First-principles data

A (21-31) slab of lutetium silver germanide LuAgGe (P-62m, No. 189) was studied in r2SCAN meta-GGA, where its surface energy equals 1.40 J/m². Within r2SCAN meta-GGA, the intermetallic Ti3Ru(001) surface (Immm, No. 71) is found to have a surface energy of 2.48 J/m². the intermetallic MgAuIn(210) surface (F-43m, No. 216) was studied in r²SCAN+rVV10, where its surface energy equals 1.08 J/m². Within r²SCAN+rVV10, a (20-1) slab of thallium lead telluride Tl2Pb2Te3 (C2/c, No. 15) is found to have a surface energy of 0.33 J/m². Within r²SCAN+rVV10, the (110) surface of Ag2CdSiTeSe3 (Cm) is found to have a surface energy of 0.46 J/m². the Zr3AsO(130) surface (Cmcm, No. 63) was studied in r2SCAN meta-GGA, where its surface energy equals 1.19 J/m². Within r²SCAN+rVV10, the (0001) surface of Bi3Te2S2 (R-3m) is found to have a surface energy of 0.15 J/m². The (111) surface of GaGe2Sb (I-42d) was studied in r²SCAN+rVV10, where its surface energy equals 0.90 J/m². the intermetallic RuRh4(121) surface (I4/m, No. 87) was studied in r2SCAN meta-GGA, where its surface energy equals 2.34 J/m². Within r²SCAN+rVV10, the (11-2) surface of Al2Te2Se (Cc) (remark: may be polar) is found to have a surface energy of 0.57 J/m². Within r2SCAN meta-GGA, the intermetallic TiRh2Cu(101) surface (P4/mmm, No. 123) is found to have a surface energy of 2.31 J/m². The (021) surface of Ti5TaC3 (C2/m) was studied in r2SCAN meta-GGA, where its surface energy equals 2.80 J/m².